Task: estimate the PBEsol result for tetragonal V5CuFe4 [P4/mmm, tetragonal].
Answer: mass per unit volume 7.760 g/cm³, avg. NN distance rNN 2.447 angstrom, lattice parameter a 2.740 angstrom, length of lattice vector c 15.44 angstrom and avg. NN distance at the Cu site (8 neighbors) 2.592 angstrom